Computed values

compound	symmetry	method	result
ZnZrBr6	#148	PET-OMat-S (machine-learned potential)	elastic constant C44 12.29 GPa
KVSe2	R3m	PET-OMat-S (machine-learned potential)	elastic constant C44 24.62 GPa; Poisson's ratio (Hill average) 0.344; longitudinal speed of sound in a polycrystal 3.804 km/s; transverse speed of sound in a polycrystal 1.854 km/s; elastic Debye temperature 214.7 K